Relaxed structures from a DFT study of a Ga dangling bond (backed by three N) near the interface of HfO2 on GaN(0001)

They can include metastable forms and reference structures, such as a clean host or a free molecule. Learned potentials proposed many of the starting structures, and made any amorphous part.

A reaction's end (Ga75H6Hf36N75O73), relaxed in HSE06:
265
Lattice="11.4785 0 0 -0.4415 11.47 0 0.3635 -0.1144 23.3649" pbc="T T T"
N 6.718 0.423 0.088
N 8.944 2.601 0.079
N 5.777 3.38 0.078
N 2.565 3.98 0.113
N 10.972 4.724 0.149
N 4.885 6.391 0.132
N 10.249 7.872 0.105
N 0.993 10.254 0.123
N 0.568 1.592 0.185
N 1.835 7.025 0.16
N 7 8.639 0.218
N 4.162 9.347 0.226
N 8.005 5.64 0.275
N 9.328 10.927 0.336
N 3.663 0.98 0.365
Ga 4.37 4.571 0.721
Ga 0.551 8.43 0.71
Ga 8.821 9.076 0.731
Ga 8.483 0.846 0.788
Ga 10.726 2.912 0.814
Ga 7.547 3.789 0.777
Ga 1.255 5.259 0.805
Ga 9.832 6.109 0.827
Ga 2.792 10.599 0.772
Ga 5.388 1.628 0.87
Ga 2.243 2.204 0.897
Ga 3.549 7.609 0.907
Ga 5.84 10.083 0.852
Ga 6.631 6.861 0.951
Ga -0.338 11.389 0.99
N 4.44 4.574 2.72
N 0.509 8.392 2.713
N 8.88 9.135 2.73
N 8.465 0.762 2.754
N 5.375 1.542 2.801
N 2.265 2.258 2.832
N 10.673 3.003 2.786
N 7.571 3.815 2.752
N 1.352 5.316 2.767
N 9.774 6.1 2.782
N 3.572 7.621 2.829
N 5.822 9.976 2.802
N 2.726 10.668 2.763
N 6.661 6.855 2.853
N -0.377 11.416 2.886
Ga 6.708 0.275 3.426
Ga 3.605 0.98 3.406
Ga 8.899 2.536 3.406
Ga 5.793 3.335 3.392
Ga 2.692 4.059 3.403
Ga 11.079 4.8 3.412
Ga 8.017 5.586 3.428
Ga 4.884 6.333 3.429
Ga 1.79 7.103 3.403
Ga 10.221 7.893 3.384
Ga 7.128 8.666 3.412
Ga 4.053 9.419 3.407
Ga 0.978 10.139 3.427
Ga 9.306 10.912 3.412
Ga 0.5 1.749 3.461
N 5.8 3.309 5.347
N 6.697 0.24 5.367
N 3.597 0.988 5.357
N 0.493 1.761 5.4
N 8.896 2.526 5.37
N 2.701 4.063 5.362
N 11.086 4.815 5.377
N 8.009 5.59 5.378
N 4.904 6.351 5.373
N 1.806 7.109 5.367
N 10.211 7.883 5.356
N 7.127 8.647 5.368
N 4.041 9.403 5.362
N 0.949 10.155 5.381
N 9.32 10.924 5.367
Ga 8.457 0.738 6.007
Ga 5.367 1.511 5.966
Ga 2.271 2.267 5.98
Ga 10.654 3.04 6.03
Ga 7.57 3.802 5.991
Ga 4.47 4.569 5.988
Ga 1.371 5.329 6.007
Ga 9.775 6.103 6.01
Ga 6.673 6.866 5.998
Ga 3.576 7.626 5.996
Ga 0.487 8.379 6.019
Ga 8.888 9.147 6.019
Ga 5.802 9.921 5.993
Ga 2.717 10.673 5.994
Ga 11.091 11.435 5.991
N 11.532 -0.018 7.943
N 5.377 1.491 7.906
N 2.273 2.266 7.925
N 7.578 3.794 7.942
N 4.481 4.567 7.93
N 5.791 9.913 7.939
N 2.709 10.673 7.94
N 8.458 0.724 7.959
N 10.664 3.044 8.004
N 1.373 5.329 7.975
N 9.769 6.099 7.975
N 6.667 6.867 7.956
N 3.571 7.624 7.958
N 0.476 8.378 7.98
N 8.886 9.152 7.979
Ga 3.612 0.996 8.532
Ga 5.799 3.27 8.528
Ga 2.721 4.044 8.543
Ga 6.684 0.213 8.579
Ga 0.526 1.748 8.59
Ga 8.885 2.502 8.578
Ga 11.088 4.843 8.637
Ga 7.992 5.59 8.574
Ga 4.897 6.351 8.586
Ga 1.813 7.116 8.604
Ga 10.186 7.876 8.649
Ga 7.109 8.657 8.608
Ga 4.036 9.408 8.59
Ga 0.933 10.181 8.559
Ga 9.347 10.932 8.622
N 6.694 0.196 10.525
N 3.634 1.001 10.454
N 8.886 2.481 10.549
N 5.805 3.248 10.452
N 2.756 4.032 10.48
N 7.963 5.579 10.521
N 4.019 9.414 10.546
N 0.926 10.194 10.493
N 0.559 1.76 10.564
N 11.098 4.852 10.649
N 4.868 6.349 10.551
N 1.791 7.112 10.587
N 10.171 7.873 10.622
N 7.085 8.668 10.55
N 9.372 10.944 10.581
Ga 7.538 3.776 11.047
Ga 2.365 2.261 11.12
Ga 10.667 3.023 11.068
Ga 4.52 4.524 11.114
Ga 1.463 5.274 11.135
Ga 6.654 6.888 11.127
Ga 0.465 8.445 11.115
Ga 2.697 10.714 11.083
Ga 11.572 -0.024 11.248
Ga 8.434 0.669 11.165
Ga 5.387 1.485 11.151
Ga 3.561 7.652 11.183
Ga 9.68 6.097 11.3
Ga 8.84 9.172 11.275
Ga 5.761 9.935 11.262
H 8.679 9.34 12.808
O 10.595 2.784 12.918
O 7.5 3.648 12.914
O 4.815 4.236 12.938
O 2.071 5.267 12.944
O 2.504 11.019 12.868
O 5.356 1.271 12.951
O 2.505 2.375 13.012
O 6.417 6.898 12.972
O 0.675 8.633 12.979
O 0.329 0.076 13.119
O 8.305 0.614 13.09
O 9.199 6.106 13.071
O 3.411 7.856 13.069
O 5.65 9.914 13.125
H 9.754 8.212 13.777
Hf 8.816 2.47 13.901
Hf 1.565 7.051 13.888
Hf 0.698 1.928 13.975
Hf 6.475 5.105 14.073
Hf 3.919 0.827 14.161
Hf 5.156 8.036 14.179
Hf 3.371 4.349 14.338
Hf 1.235 10.2 14.345
H 9.984 8.442 14.453
O 4.734 6.034 14.612
Hf 6.893 11.075 14.623
O 11.447 6.009 14.678
Hf 9.446 6.197 15.015
O 6.827 9.004 14.986
O 8.965 4.105 15.05
O 1.864 0.801 15.151
O 1.498 3.414 15.179
O 3.083 10.466 15.175
O 10.466 1.834 15.358
O 2.435 5.912 15.415
O 5.578 0.386 15.542
O 7.757 1.706 15.515
O 3.98 2.529 15.452
O 1.469 8.283 15.475
O 7.45 6.318 15.573
O 6.038 4.093 15.76
O 11.31 10.131 15.798
O 8.549 10.717 15.871
O 4.296 8.387 16.106
Hf 0.71 4.942 16.312
O 9.674 7.902 16.418
Hf 10.728 0.176 16.673
Hf 6.025 2.229 16.691
Hf 7.82 8.852 16.693
O 10.008 5.248 16.843
Hf 9.381 3.141 16.895
Hf 4.196 10.392 16.86
Hf 2.527 2.218 17.04
Hf 2.986 7.13 16.997
Hf 0.009 8.584 17.22
O 6.234 10.175 17.15
O 2.441 4.343 17.349
O 4.654 5.853 17.303
Hf 6.676 5.468 17.405
O 0.756 6.586 17.485
O 0.858 1.19 17.556
O 7.548 3.466 17.575
O 11.405 3.579 17.578
O 3.559 0.525 17.71
O 6.857 7.51 17.917
O 2.08 8.899 17.869
O 9.812 1.44 18.03
O 4.433 2.831 18.102
O 10.629 10.214 18.201
O 6.127 0.931 18.351
O 8.189 9.571 18.688
Hf 3.831 4.736 18.796
Hf 10.398 5.659 18.846
O 8.438 5.857 18.799
O 4.424 9.863 18.859
O 3.076 6.718 19.066
O 10.594 7.666 19.143
Hf 11.532 2.263 19.183
O 5.877 4.86 19.244
Hf 6.378 10.582 19.176
O 2.128 2.752 19.325
Hf 4.348 1.159 19.611
O 10.094 3.75 19.615
Hf 7.852 7.597 19.736
Hf 2.868 8.914 19.725
Hf 9.65 10.479 19.956
O 11.413 0.564 20.308
O 8.368 0.173 20.439
O 2.336 10.689 20.378
O 6.424 8.938 20.468
O 5.724 0.077 20.744
O 5.562 2.511 20.691
O 1.367 5.13 20.793
O 1.386 7.906 20.89
O 3.912 4.698 20.953
O 9.051 8.713 20.965
O 10.069 5.908 21.059
O 4.014 7.91 21.129
Hf 6.155 4.409 21.151
O 6.871 6.465 21.193
O 2.958 1.48 21.318
O 11.669 2.853 21.28
O 7.942 3.425 21.268
Hf 10.865 7.831 21.293
O 11.145 9.872 21.27
Hf 2.136 3.342 21.431
Hf 7.105 1.349 21.504
Hf 2.653 6.436 21.461
Hf 1.444 -0.06 21.616
Hf 10 3.939 21.655
Hf 5.769 8.035 22.095
H 3.972 0.969 22.713
H 8.267 5.762 22.651
H 9.804 10.807 22.693
